Co at the (114)[1-10] Σ9 STGB of fcc Rh, substituting for Rh, 3.26 solute atoms per nm² | GGA-PBEsol | magnetic moment of the Co impurity: 1.69 Bohr magnetons